Simulation summary

At the HSE12s level, Al substituting for Zn in Ti4AuZnC2 (P-6m2) (1 in 4) shows a density of states within about 0.4 eV of the Fermi level of 0.470 states/eV per atom.
At the DFT (r2SCAN) level, a neutral Se self-interstitial (Se<sub>i</sub>) in Cu<sub>3</sub>AsSe<sub>4</sub> (Pmn2<sub>1</sub>, orthorhombic) (32-atom supercell) shows a density of states within about 0.4 eV of the Fermi level of 0.386 states/eV per atom.